Computed values

Calculations on a Ga atom (bonded to 5 O; 2.41 Å from the defect) at interstitial H (charge +1; as a hydroxyl; nearest metals Ga at 2.4 Å, In at 2.5 Å, In at 2.7 Å, In at 2.9 Å and In at 3.0 Å) in amorphous InGaZnO4 with HSE06 on r2SCAN geometries (remark: such values missed their lab check; a learned potential made the glass) yield a ⁷¹Ga QCC (C_Q) of 15.6 MHz.